Calculated properties

[Boltzmann equation in PET-MAD, on a structure that the potential relaxed and DFT didn't] LiCuIn2Te4 in I-4, no. 82, temperature: 300: wave-like tunneling fraction of κL at 300 K from the Boltzmann transport equation with a machine learning potential = 0.76 %, 4-phonon scattering normalised by total scattering for heat-transporting modes at 300 K (phonon Boltzmann equation, MLFF) = 18.6 %, phonon mean free path at 50% cumulative lattice thermal conductivity at 300 K (BTE, machine-learning potential) = 169.4 nm, κL along a at 300 K (MLIP, BTE) = 6.37 W m⁻¹ K⁻¹, bb component of the lattice thermal conductivity tensor at 300 K (BTE with MLIP force constants) = 6.37 W m⁻¹ K⁻¹, c-axis lattice thermal conductivity at 300 K from the Boltzmann transport equation with a machine-learned potential = 6.76 W m⁻¹ K⁻¹
[DFT-r2SCAN] Ni2CrWO8 in P1: E_form = -1.74 eV per atom
[DFT-r2SCAN] Ti3Co2Cd in Fd-3m: mean linear thermal expansion coefficient at 300 K within the full quasi-harmonic approximation (r2SCAN) = 10.5 ×10⁻⁶ K⁻¹, percentage of the positive CTE contribution offset by negative-Grüneisen modes at 300 K (r2SCAN) = 0.00 %, r2SCAN estimate of the isochoric thermal pressure slope dP_th/dT at high T = 4.24 MPa/K
[time-dependent LDA] Re2OsIr in Pmm2: TDDFT principal electron energy-loss peak position = 30.4 eV
[HSEsol] YTa2O5N in Pna21, no. 33: calculated energy gap = 4.31 eV
[DFT-r2SCAN] Ba3Bi2O6 in I4/mmm, no. 139: modulus of rigidity = 32 GPa, Young's modulus of elasticity = 85 GPa
[r2SCAN+rVV10, from the Fermi surface] PdIn in Pm-3m, no. 221: average Drude plasma frequency = 8.07 eV
[DFT-r2SCAN] HfTa2Nb5 in R3m, no. 160: r2SCAN superconducting gap anisotropy on the Fermi surface = 23 %, clean-limit coherence length (r2SCAN) = 20 nm, defect-free London length λL with the r2SCAN functional = 54 nm, r2SCAN product λ⟨ω²⟩ of EPC constant and mean square phonon frequency = 271 meV², ω_log (r2SCAN) = 13.1 meV, depairing critical current density in the clean limit = 174 MA/cm²
[DFT-HSE06] Cu2ZnTiS4 in I-4, no. 82: V/N = 19.2 Å3/atom
[DFT-r2SCAN] LaBi3Ge3Se3S9 in Cc, no. 9: V/N = 25.2 Å3/atom
[a calculation of effective masses (r2SCAN on HSE06's structure, without spin-orbit coupling)] NaGa3(SeO4)2F6 in R-3m, no. 166: separation ΔE between the top valence band and the next lower band at the hole band edge = 0.15 eV
[r2SCAN with independent particles and HSE06's gap, at long wavelengths] alpha-Hg2MoO4 in C2/c: long-wavelength birefringence in the independent-particle approximation = 0.464, zero-frequency IPA refractive index n(0) = 2.47
[DFT-r2SCAN] Ba5B4O10F2 in C2/c (remark: without LO-TO splitting): highest-frequency Γ mode without LO–TO splitting = 1398 cm^-1
[DFT-r2SCAN] Sr3HfV2O9 in P-3m1, no. 164: calculated density = 6.27 g/cm³, energy relative to competing phases = 26 meV atom⁻¹, crystal binding energy relative to isolated atoms = 6.33 eV per atom, Fermi-level density of states = 0.16 per eV per atom
[DFT-HSE06] MgAl(BO3)(CO3) in P2/c, no. 13: calculated direct gap Eg^dir = 6.57 eV
[DFT-r2SCAN] CsKTiMoN4 (012) surface in Pca21, no. 29 (remark: may be polar): surface energy = 0.98 J m-2